DFT results

* CH₃C(CH₂)NC(ads) → CH₃C(CH₂)N(ads) + C(ads) on mixed-terminated (Ni/Si) NiSi(111): RPBE//rev-vdW-DF2 (remark: not checked against measurements; the surface itself rearranges) ΔE of reaction with adsorbates at infinite separation -0.34 eV
* TiSi2-type titanium digermanide, crystal structure from r²SCAN, cell edges a, b, c in order of increasing length: HSE06 + Boltzmann transport with a constant mean free path (remark: the same calculation in r2SCAN missed its lab check; the mean Hall coefficient's sign depends on the scattering that is assumed) 295 K ordinary Hall coeff. (low field, B along a, − for electrons, + for holes) 2.16 ×10⁻¹⁰ m³/C, ordinary Hall coefficient R0 at 295 K in a weak field parallel to b (negative for electron-like carriers) 1.74 ×10⁻¹⁰ m³/C, ordinary part of the weak-field Hall coefficient at 295 K for H//c (RH < 0 if electron-like) 0.344 ×10⁻¹⁰ m³/C, ordinary RH at 295 K (low-field limit, directional average, negative if electron-like) 1.41 ×10⁻¹⁰ m³/C
* wurtzite GaN containing 16.7 at.% yttrium relative to total cations, (0001) film, in-plane biaxial strain +1%, a single quasi-random Ga₄₀Y₈N₄₈ configuration: DFT-PBEsol (remark: not checked against measurements) static dielectric constant perpendicular to c at fixed strain 11.49, low-frequency dielectric constant for E ∥ c, clamped cell 13.74
* the reaction Ru(dmpd)2* → Ru(CH3C(CH)CHC(CH2)CH3)(dmpd)* + H* on Ru(10-15), dmpd: 2,4-dimethylpentadienyl: RPBE//rev-vdW-DF2 activation energy from the adsorbed reactant 0.06 eV, ETS − E(gas-phase reactant) -1.22 eV
* a 4-atom Ru cluster on bare monoclinic HfO2(-111), lowest form found, unreacted with the surface: r2SCAN+rVV10 (remark: this method missed its lab check) energy per metal atom referenced to the bulk phase of the metal 2.66 eV, binding energy per atom relative to free atoms (positive = bound) 4.01 eV, binding energy relative to separate adsorbed clusters of 2 and 2 atoms (positive if bound) 2.44 eV
* Y in place of Hf paired with a vacancy of O at the 180° domain wall on (100) in polar orthorhombic (Pca21) HfO2, with the tetragonal pattern kept and the polar layers in register, charge +1, defect at (0, 0, 0) and (0.25, -0.25, 0.25) of the non-polar parent's cell, 3-fold O site, one defect per 51 Å² of wall: PBEsol on r2SCAN+rVV10 geometries (remark: not checked against measurements; the defect changes its form as the wall passes; uncorrected for its images' field, which can attract the wall) absolute value of the defect energy difference between the two domains 0.134 eV
* a-In–Ga–Zn–O with cation ratio In:Ga:Zn = 1:3:2, O atom (bonded to 2 In and 2 Ga; 3.56 Å from the defect) at interstitial H (charge +1; as a hydroxyl; nearest metals Ga at 2.5 Å, Zn at 2.7 Å, In at 2.8 Å, Ga at 3.4 Å and Ga at 3.4 Å): DFT-r2SCAN (remark: not checked against measurements; a learned potential made the glass; without the cell's charged background, about 0.2 eV higher per unit of positive charge; with the core hole its sign may differ) ΔEB(O 1s, initial state) with respect to the pristine-film O average 0.08 eV, change in the atom's initial-state O 1s binding energy on introducing the defect -0.39 eV
* an adatom of C on free-standing monolayer 1T-PtSe2: rev-vdW-DF2 ground-state charge for electron chemical potential at midgap 0.00 e
* amorphous SiO2 with 4.1 OH per nm², H2 adsorbed on a full inhibitor layer of (diethylamino)trimethylsilane (bound by SiMe3(NEt2) + H* → SiC3H9* + C4H11N; 2.8 per nm²), 1.45 nm² cell: r2SCAN+rVV10 (remark: one patch of a glass that a learned potential made; the slab has a lower form) closest-contact distance r_min from adsorbate H to surface H 2.58 angstrom, Bader charge of the adsorbate 0.00 e
* amorphous gallium-zinc oxide (5:1 Ga:Zn), O atom (of a hydroxyl; neighbours Ga at 1.88 Å (which has 4 O), Ga at 2.00 Å (5 O); H at 0.975 Å; 0.97 Å from the defect) at interstitial H (charge -1; as a hydroxyl; nearest metals Ga at 2.4 Å, Ga at 2.6 Å, Ga at 2.6 Å, Ga at 2.8 Å and Zn at 2.8 Å): HSE06 on r2SCAN geometries (remark: such values missed their lab check; a learned potential made the glass; it may ionize in a larger cell; metals trap two of the electrons, and in HSE06 such forms are almost never as stable as charge +1; includes a lasting rearrangement of the glass) C_Q(¹⁷O) 7.19 MHz, asymmetry ηQ of the quadrupole coupling tensor 0.62
* pristine Mo(110), reaction thiophene → C4H4S* (with its ring open), 1.12 nm² surface unit cell: rev-vdW-DF2//r2SCAN+rVV10 (remark: r2SCAN+rVV10 missed its lab check on barriers; the saddle may be that of another motion) Ea from the adsorbed state 0.05 eV, ETS relative to the separated reactants -2.58 eV
* amorphous In-Ga-Zn oxide (In:Ga:Zn = 2:1:1), O atom (bonded to 2 In and 1 Zn at 1.90 to 2.15 Å), defect-free, quenched sample 2: DFT-r2SCAN (remark: such values missed their lab check; a learned potential made the glass) C_Q(¹⁷O) 2.53 MHz, asymmetry ηQ of the quadrupole coupling tensor 0.76
* planar layered-hexagonal GaN, constrained flat, fully relaxed cell: DFT (LDA) (remark: the same calculation in HSE06 missed its lab check) computed band-gap energy 1.70 eV
* bare AlN(101̄0) surface, C atom (in CH3; bonded to 3 H, and to Al of the surface; one of 2 alike) of reacted InMe3 (split into CH3In (on N) and 2 × CH3 (on Al)), areal coverage of 1.08 per square nanometer: HSE06 ΔSCF on r2SCAN+rVV10 geometries (remark: its lab check passed, but had no case like this; other products may be lower) C 1s BE (vs. E_vac of the adsorbate-free surface, one-point calibration to experiment) 288.18 eV
* H interstitial near the SiO₂–Si(111) interface, d = 2.5 Å into Si from interface 2, 2-fold Si coordination for q = +1, 1-fold for q = -1: DFT-HSE06 (remark: one site in one model; this method missed its lab check; includes rebonding) ΔQ (+1/-1) 5.1 amu^½ Å
* gaseous AlF2I⁺, doublet, cation of: difluoroiodoaluminium: ωB97X-D3(BJ) zero-point vibrational energy 0.162 eV
* Sr-doped tetragonal (P42/nmc) ZrO₂ with Sr on 3.12% of cation sites and compensating vacancies on 1.56% of O sites, on a (111) polar-phase template at +2% epitaxial strain, in its own energetically favored orientation, one Zr₃₁SrO₆₃ quasirandom configuration: r2SCAN+rVV10 (remark: the tetragonal cell is distorted, and is tetragonal only on average) mass density 5.917 g/cc, effective polar-mode frequency 262 cm⁻¹
* gas-phase oxidative addition Ru(Me-amd)2(CO) + H2O → RuH(Me-amd)2(OH)(CO), Me-amd: N,N'-dimethylacetamidinate: transition-state theory with Eckart tunneling on PW6B95-D3(BJ)//ωB97X-D3(BJ) (remark: the same calculation in ωB97M-V missed its lab check on rates; part of the path wasn't followed, so the barrier may be higher; may be far slower at low pressure) log10(k∞/cm³ molecule⁻¹ s⁻¹) at 100 °C -27.6, log10(k∞/cm³ molecule⁻¹ s⁻¹) at 200 °C -24.7, log10(k∞/cm³ molecule⁻¹ s⁻¹) at 300 °C -22.8, log10(k∞/cm³ molecule⁻¹ s⁻¹) at 400 °C -21.3
* aqueous [Ti(C5H7NO4)(OH)2(H2O)], distorted octahedral, singlet, ligand bound by 1 amine N and 2 carboxyl O; ligand, in any protonation state: L-glutamate: B3LYP-D4/C-PCM with no outer waters titanium–carboxyl oxygen bond length 1.980 angstrom, titanium–amine nitrogen bond length 2.271 angstrom, shortest bond distance r(Ti–OH) 1.813 angstrom, longest Ti–OH bond 1.823 angstrom, d(Ti–OH2) 2.125 angstrom
* Rh(EtCp) adsorbed on Rh(111): r2SCAN+rVV10//rev-vdW-DF2 (remark: the same calculation in rev-vdW-DF2 missed its lab check; the slab's lower magnetic state isn't used) ΔEf (vs. Rh(s), CH₄(g), H₂(g)) 6.61 eV
* polar orthorhombic (Pca21) Hf0.5Zr0.5O2 with Y on 6.25% of the cation sites, Ti on 3.12% of the cation sites and compensating vacancies on 1.56% of the O sites, stress-free, one quasi-random Zr15Hf14Y2TiO63 cell, single domain, axis 1 the long one and 3 along the polarization as counted from fluorite: DFT (LDA) (remark: not checked against measurements) stiffness tensor element c11 391 GPa, stiffness tensor element c22 393 GPa, stiffness tensor element c33 389 GPa, stiffness tensor element c23 139 GPa, stiffness tensor element c13 134 GPa, stiffness tensor element c12 164 GPa
* dissociation of CH₂NH₂* into CH₂NH* and H* on N-terminated ε-TaN(101̄1): optB88-vdW//rev-vdW-DF2 (remark: not checked against measurements) ΔE of reaction with adsorbates at infinite separation -1.29 eV
* a-In–Ga–Zn–O with cation ratio In:Ga:Zn = 1:3:6, Ga atom (bonded to 5 O; 2.38 Å from the defect) at interstitial H (charge +1; as a hydroxyl; nearest metals Zn at 2.4 Å, Ga at 2.4 Å, Ga at 2.5 Å, Ga at 2.5 Å and Zn at 2.6 Å): HSE06 on r2SCAN geometries (remark: such values missed their lab check; a learned potential made the glass; includes a lasting rearrangement of the glass; the sign means little, as η is near 1) ⁷¹Ga quadrupole coupling constant (C_Q) -17.0 MHz
* unimolecular decomposition of WCl₄Br(g) to WCl₄(g) and Br(g): B2GP-PLYP-D3(BJ)//ωB97X-D3(BJ) (remark: not checked against measurements) bond dissociation energy (BDE) at 0 K 2.33 eV
* an O vacancy in amorphous In-Ga oxide (In:Ga = 3:1), Fermi level at the conduction band minimum, against ½O2: DFT-HSE06 (remark: a learned potential made the glass; not checked against measurements) SD over samples of E_f,min + Em,LR, q = +2 0.24 eV
* Cd-substituted polar orthorhombic Hf₀.₅Zr₀.₅O₂ with Cd on 3.12% of cation sites and 1.56% of the O sites vacant to compensate it, σ = 0, single SQS configuration, Zr₁₆Hf₁₅CdO₆₃: DFT-r2SCAN (remark: not checked against measurements) average high-frequency dielectric constant ε∞ 4.85
* a-In–Ga–Zn–O with cation ratio In:Ga:Zn = 2:1:2, O atom (bonded to 3 In and 1 Zn; 2.68 Å from the defect) at an O vacancy holding two H (charge 0; as two H on metals; the missing O was bonded to 3 In and 1 Ga; nearest metals Ga at 1.9 Å, In at 2.3 Å, In at 2.6 Å, In at 2.6 Å and Ga at 3.3 Å): HSE06 on r2SCAN geometries (remark: such values missed their lab check; a learned potential made the glass) C_Q(¹⁷O) -1.99 MHz
* attack of H₃PO₄(aq) that breaks the Si–N bond of Si(NH₂)₂F-NHSiH₃ (a cluster representing silicon nitride), microsolvated by 2 extra waters, 1 mol/L etchant, associative route: r2SCAN-D4/SMD//B3LYP-D4 (remark: this method missed its lab check) Gibbs free energy of the third intermediate (adduct) relative to the separated reactants at 25 °C -68.1 kJ mol⁻¹, ΔG(INT4) vs. separated reactants (adduct, 25 °C) -72.7 kJ mol⁻¹, relative Gibbs energy of intermediate 5 (adduct, 25 °C, separated reactants = 0) -94.7 kJ mol⁻¹, G_rel of the 6th TS (Si–N bond scission, T = 25 °C, zero at separated reactants) -78.4 kJ mol⁻¹, free energy of the product complex with respect to the isolated reactants at 25 °C -98.6 kJ mol⁻¹
* Ge-Ge scission by H2O(l) (Ge model cluster: GeH₂(GeH₃)-GeH₃), in neat water with 3 additional explicit waters, direct route without adduct formation: ωB97M-V/SMD//B3LYP-D4 (remark: this method missed its lab check; the change with temperature is unreliable; rough, as its top isn't a saddle; ωB97M-V's barriers for Ge and SiGe are far above those from measured etch rates) Δ‡G at 80 °C (greatest increase from the reactants or any preceding local minimum) 176.6 kJ mol⁻¹, base-10 logarithm of the per-bond Eyring rate (s⁻¹) in neat water at 80 °C -13.2, Δ‡G at 160 °C (greatest increase from the reactants or any preceding local minimum) 187.9 kJ mol⁻¹, base-10 logarithm of the per-bond Eyring rate (s⁻¹) in neat water at 160 °C -9.7
* Si(OH)F₂-H + HO₂⁻ reaction (Si–H oxidation in water), stepwise oxidation mechanism, 3 additional explicit waters, etchant concentration 1 mol/L: ωB97M-V/SMD//B3LYP-D4 (remark: this method missed its lab check; probably too high, as this functional overestimates saddles with a long O-O bond) electronic energy of the second transition state relative to the separated reactants (H-O forms, Si-H breaks, O-O breaks and H transfer) -23.6 kJ/mol
* hexagonal SiC (4H, P6₃mc) with 1.3×10²¹ Ge atoms/cm³ occupying 2.78% of the Si positions, periodic neutral impurity centers of 3m symmetry, hexagonal site with a first shell of 4 C, pristine r2SCAN lattice vectors, non-SOC calculation: HSE06 on r2SCAN geometries (remark: not checked against measurements; another form is close in energy, and other methods may prefer it) CB velocity ratio (doped/undoped, corrected for zone folding, at the EF expected for 1 e⁻ per dopant) 1, unfolded CB spectral weight at EF assuming 1 e⁻ per dopant 98 %, Ge character of the CB (at EF for 1 e⁻ per dopant) 1.5 %, conduction-band character from the original atom on the dopant site before substitution, at the one-electron-per-dopant Fermi level 1.9 %
* Zr₅GeSb₃ [P6₃/mcm], DFT-r2SCAN optimised crystal structure: r2SCAN + SOC + Boltzmann transport with a constant mean free path (remark: not checked against measurements) three-axis average of the transverse orbital MR at a field-mean free path product of 100 T nm 4.1 %, three-axis average of the transverse orbital MR at a field-mean free path product of 1000 T nm 92 %, orbital LMR at B × MFP = 100 T nm (mean of three axes) 2.2 %, orbital LMR at B × MFP = 1000 T nm (mean of three axes) 35 %